DFT results

Formula; System; Theory; Remark; Mean bond distance between the molybdenum atom and its first neighbours [Å]; d_min(Mo–NN) [Å]; Longest Mo nearest-neighbor bond length [Å]; off-site displacement of the molybdenum atom [Å]; net magnetisation per impurity atom [μ_B]; Mean nearest-neighbour distance at the substitution site in the pristine host [Å]
Zn2SnO4 (P4122) with 3.12% of the Zn atoms replaced by Mo (7.7×10²⁰ cm⁻³); periodic array of neutral dopants, site beside 6 O, at the undoped r2SCAN lattice, site symmetry 2; r²SCAN; not checked against measurements; 2.120; 2.094; 2.147; 0.07; 3.01; 2.123